{"compound": "tetragonal Cu2InBSe4", "space_group": "I-4", "method": "DFT-r2SCAN", "D_calc [g cm⁻³]": 5.73, "ΔE vs. competing phases [meV per atom]": 51, "cohesive energy (E_coh) [eV/atom]": 3.66}
{"compound": "rhombohedral Ba3ScSb3", "space_group": "R3c", "method": "r2SCAN+rVV10", "D_calc [g cm⁻³]": 5.50, "ΔE vs. competing phases [meV per atom]": 40, "cohesive energy (E_coh) [eV/atom]": 3.98}
{"compound": "In4SnO8", "space_group": "C2/m", "method": "DFT-r2SCAN", "D_calc [g cm⁻³]": 6.27, "ΔE vs. competing phases [meV per atom]": 96, "cohesive energy (E_coh) [eV/atom]": 4.50}
{"compound": "rhombohedral Ru5ZnSi4", "space_group": "R-3m", "method": "DFT-r2SCAN", "D_calc [g cm⁻³]": 9.09, "ΔE vs. competing phases [meV per atom]": -13, "cohesive energy (E_coh) [eV/atom]": 5.75, "DOS at EF [per eV per atom]": 0.25}